- YCoNi in P-6m2: DFT-r2SCAN average Bader volume of Y 15.1 Å³, average Bader volume of Co 18.2 Å³, average Bader volume of Ni 18.2 Å³